First-principles data

formula; space group; functional; result
Rb2Fe4O7; P-31m; r2SCAN+U; "electrons per atom (filled shells, Rb 4p) 5.9; band centre from the valence band top (filled shells, Rb 4p) -10.36 eV; electrons per atom (filled shells, Fe 3d) 5.7; band centre from the valence band top (filled shells, Fe 3d) -5.53 eV; electrons per atom (filled shells, O 2p) 5.2; band centre from the valence band top (filled shells, O 2p) -2.73 eV"
Br6Na2TlY; R3; r2SCAN+rVV10; "electrons per atom (filled shells, Tl 6s) 2.0; band centre from the valence band top (filled shells, Tl 6s) -3.23 eV; electrons per atom (filled shells, Tl 6p) 0.8; electrons per atom (filled shells, Y 4d) 1.6; electrons per atom (filled shells, Br 4p) 5.5; band centre from the valence band top (filled shells, Br 4p) -1.60 eV"
Ni2Rh4IrPt; P4/mmm; r²SCAN; "electrons per atom (filled shells, Ni 3d) 8.7; band centre from the Fermi level (filled shells, Ni 3d) -2.17 eV; electrons per atom (filled shells, Rh 4d) 8.2; band centre from the Fermi level (filled shells, Rh 4d) -3.06 eV; electrons per atom (filled shells, Ir 5d) 7.8; band centre from the Fermi level (filled shells, Ir 5d) -3.65 eV"
C5H9N3O; P21/c; r2SCAN+rVV10; "electrons per atom (filled shells, C 2p) 2.7; band centre from the valence band top (filled shells, C 2p) -5.46 eV; electrons per atom (filled shells, H 1s) 0.6; band centre from the valence band top (filled shells, H 1s) -6.43 eV; electrons per atom (filled shells, O 2p) 4.8; band centre from the valence band top (filled shells, O 2p) -4.03 eV"
francisite-type ClCu3ErO8Se2; -; r2SCAN+U; "electrons per atom (filled shells, Cl 3p) 5.7; band centre from the valence band top (filled shells, Cl 3p) -1.09 eV; electrons per atom (filled shells, O 2p) 4.9; band centre from the valence band top (filled shells, O 2p) -3.76 eV"
Tl2SeBr6; P21/c; r2SCAN+rVV10; "electrons per atom (filled shells, Tl 6s) 2.0; band centre from the valence band top (filled shells, Tl 6s) -3.28 eV; electrons per atom (filled shells, Tl 6p) 0.8; electrons per atom (filled shells, Se 4p) 3.2; electrons per atom (filled shells, Br 4p) 5.2; band centre from the valence band top (filled shells, Br 4p) -1.53 eV"
Y2NiPtGa4; Amm2; r²SCAN; "electrons per atom (filled shells, Y 4d) 2.1; band centre from the Fermi level (filled shells, Y 4d) -2.60 eV; electrons per atom (filled shells, Ni 3d) 8.8; band centre from the Fermi level (filled shells, Ni 3d) -1.81 eV; electrons per atom (filled shells, Pt 5d) 8.9; band centre from the Fermi level (filled shells, Pt 5d) -3.87 eV"
CsRbZrF6; P-31c; r²SCAN; "electrons per atom (filled shells, Cs 5p) 6.0; band centre from the valence band top (filled shells, Cs 5p) -3.92 eV; electrons per atom (filled shells, Rb 4p) 6.0; band centre from the valence band top (filled shells, Rb 4p) -6.44 eV; electrons per atom (filled shells, Zr 4d) 1.5; band centre from the valence band top (filled shells, Zr 4d) -1.78 eV"
C6H4N2O7; P21; r2SCAN+rVV10; "electrons per atom (filled shells, N 2p) 1.9; band centre from the valence band top (filled shells, N 2p) -7.84 eV"
C16H20F12O4; P-1; r2SCAN+rVV10; "electrons per atom (filled shells, F 2p) 5.3; band centre from the valence band top (filled shells, F 2p) -5.40 eV"
AgAu5Nb4; P4/mmm; r²SCAN; "electrons per atom (filled shells, Nb 4d) 4.3; band centre from the Fermi level (filled shells, Nb 4d) -2.31 eV; electrons per atom (filled shells, Ag 4d) 9.9; band centre from the Fermi level (filled shells, Ag 4d) -4.61 eV; electrons per atom (filled shells, Au 5d) 9.6; band centre from the Fermi level (filled shells, Au 5d) -5.24 eV"
CoF6K2; Fm-3m; r2SCAN+U; "electrons per atom (filled shells, K 3p) 6.0; band centre from the valence band top (filled shells, K 3p) -9.51 eV; electrons per atom (filled shells, Co 3d) 6.7; band centre from the valence band top (filled shells, Co 3d) -3.32 eV; electrons per atom (filled shells, F 2p) 5.6; band centre from the valence band top (filled shells, F 2p) -1.92 eV"
La2Sr3Te6Y; C2/m; r2SCAN+rVV10; "electrons per atom (filled shells, Te 5p) 4.9; band centre from the Fermi level (filled shells, Te 5p) -3.93 eV"
K3Np2RbSe6; C2/m; r2SCAN+rVV10; "electrons per atom (filled shells, Rb 4p) 6.0; band centre from the valence band top (filled shells, Rb 4p) -9.89 eV; electrons per atom (filled shells, K 3p) 6.0; band centre from the valence band top (filled shells, K 3p) -13.43 eV; electrons per atom (filled shells, Np 6d) 2.3; electrons per atom (filled shells, Np 5f) 3.9"
AcBiK2Te4; P2/m; r2SCAN+rVV10; "electrons per atom (filled shells, K 3p) 6.0; band centre from the valence band top (filled shells, K 3p) -13.39 eV; electrons per atom (filled shells, Bi 6s) 2.0; band centre from the valence band top (filled shells, Bi 6s) -10.18 eV; electrons per atom (filled shells, Bi 6p) 2.4; electrons per atom (filled shells, Ac 6d) 1.9"
CaLaMgSn; F-43m; r²SCAN; "electrons per atom (filled shells, La 5d) 2.8; band centre from the Fermi level (filled shells, La 5d) -1.84 eV; electrons per atom (filled shells, La 4f) 0.2; band centre from the Fermi level (filled shells, La 4f) -0.99 eV; electrons per atom (filled shells, Sn 5s) 1.5; band centre from the Fermi level (filled shells, Sn 5s) -7.49 eV"
AmNaS2; R-3m; r²SCAN; "electrons per atom (filled shells, Am 6d) 2.0; electrons per atom (filled shells, Am 5f) 6.4; band centre from the Fermi level (filled shells, Am 5f) -0.87 eV; electrons per atom (filled shells, S 3p) 4.7; band centre from the Fermi level (filled shells, S 3p) -2.61 eV"
Sc3ZrC2Te2; P3m1; r²SCAN; "electrons per atom (filled shells, Te 5p) 4.5; band centre from the Fermi level (filled shells, Te 5p) -3.62 eV"
In2Se4Sn; C2/m; r2SCAN+rVV10; "electrons per atom (filled shells, Se 4p) 4.5; band centre from the Fermi level (filled shells, Se 4p) -3.12 eV"
Zr3TiSn2; Ibam; r²SCAN; "electrons per atom (filled shells, Sn 5p) 3.1; band centre from the Fermi level (filled shells, Sn 5p) -2.59 eV"
Ge10Ir4Lu5; P4/mbm; r²SCAN; "electrons per atom (filled shells, Ge 4s) 1.3; band centre from the Fermi level (filled shells, Ge 4s) -9.18 eV; electrons per atom (filled shells, Ge 4p) 2.8; band centre from the Fermi level (filled shells, Ge 4p) -3.70 eV"
C6H4Cl2CuN2S; P21/m; r2SCAN+rVV10; "electrons per atom (filled shells, H 1s) 0.7; band centre from the valence band top (filled shells, H 1s) -5.72 eV; electrons per atom (filled shells, S 3p) 3.1; band centre from the valence band top (filled shells, S 3p) -4.70 eV; electrons per atom (filled shells, Cl 3p) 5.6; band centre from the valence band top (filled shells, Cl 3p) -1.85 eV"
YMg3Ni8; R3m; r²SCAN; "electrons per atom (filled shells, Y 4d) 2.7; band centre from the Fermi level (filled shells, Y 4d) -2.62 eV; electrons per atom (filled shells, Ni 3d) 8.9; band centre from the Fermi level (filled shells, Ni 3d) -1.83 eV"
CuGeSc; Pnma; r²SCAN; "electrons per atom (filled shells, Sc 3d) 1.9; band centre from the Fermi level (filled shells, Sc 3d) -2.24 eV; electrons per atom (filled shells, Cu 3d) 9.7; band centre from the Fermi level (filled shells, Cu 3d) -3.60 eV; electrons per atom (filled shells, Ge 4s) 1.4; band centre from the Fermi level (filled shells, Ge 4s) -9.21 eV"
Br10K4ORu2; I4/mmm; r2SCAN+rVV10; "electrons per atom (filled shells, K 3p) 6.0; band centre from the valence band top (filled shells, K 3p) -12.46 eV; electrons per atom (filled shells, Ru 4d) 6.4; band centre from the valence band top (filled shells, Ru 4d) -2.50 eV; electrons per atom (filled shells, O 2p) 4.5; band centre from the valence band top (filled shells, O 2p) -6.21 eV"
Ca3InZn; Cmcm; r²SCAN; "electrons per atom (filled shells, Zn 3d) 10; band centre from the Fermi level (filled shells, Zn 3d) -7.14 eV; electrons per atom (filled shells, In 5s) 1.6; band centre from the Fermi level (filled shells, In 5s) -5.26 eV; electrons per atom (filled shells, In 5p) 3.7; band centre from the Fermi level (filled shells, In 5p) -1.21 eV"
Cu2GaY; P63/mmc; r²SCAN; "electrons per atom (filled shells, Ga 4p) 2.8; band centre from the Fermi level (filled shells, Ga 4p) -2.73 eV"
Co5Pd; C2/m; r²SCAN; "electrons per atom (filled shells, Co 3d) 7.7; band centre from the Fermi level (filled shells, Co 3d) -2.88 eV; electrons per atom (filled shells, Pd 4d) 9.3; band centre from the Fermi level (filled shells, Pd 4d) -3.97 eV"
AgBr5Cs2Sn; Cmc21; r2SCAN+rVV10; "electrons per atom (filled shells, Sn 5p) 1.5; electrons per atom (filled shells, Br 4p) 5.6; band centre from the valence band top (filled shells, Br 4p) -1.95 eV"
HfO6RhSr2; Fm-3m; r²SCAN; "electrons per atom (filled shells, Rh 4d) 6.9; band centre from the Fermi level (filled shells, Rh 4d) -3.55 eV; electrons per atom (filled shells, Hf 5d) 1.9; band centre from the Fermi level (filled shells, Hf 5d) -4.28 eV; electrons per atom (filled shells, O 2p) 5.0; band centre from the Fermi level (filled shells, O 2p) -3.40 eV"
AlPd5Ti; P4/mmm; r²SCAN; "electrons per atom (filled shells, Ti 3d) 2.6; band centre from the Fermi level (filled shells, Ti 3d) -2.41 eV; electrons per atom (filled shells, Pd 4d) 9.3; band centre from the Fermi level (filled shells, Pd 4d) -3.10 eV; electrons per atom (filled shells, Al 3p) 2.1; band centre from the Fermi level (filled shells, Al 3p) -3.15 eV"
ClFO2S; Pca21; r2SCAN+rVV10; "electrons per atom (filled shells, S 3p) 1.4; band centre from the valence band top (filled shells, S 3p) -5.85 eV; electrons per atom (filled shells, Cl 3p) 5.1; band centre from the valence band top (filled shells, Cl 3p) -1.37 eV; electrons per atom (filled shells, O 2p) 4.7; band centre from the valence band top (filled shells, O 2p) -2.34 eV"